We ran r²SCAN on CaCdSn (P-62m) and found that its g(EF) is 0.11 per eV per atom.

When Li2TlMnCl8 (P-1) is calculated with r2SCAN+U, the E_form is -1.36 eV/atom.

We ran r²SCAN on K6SbF12 (#148) and found that its total magnetic moment per atom is 0.05 Bohr magnetons per atom.

We ran r2SCAN+U+rVV10 shifted to the HSE06 gap on RbLiMnCl4 (P21/m) and found that its long-wavelength refractive index is 1.69, its ε_inf is 2.87, its n(589 nm) is 1.72, its long-wavelength refractive-index anisotropy is 0.030, its Δn(589 nm) is 0.031 and its Abbe number (νd) is 45.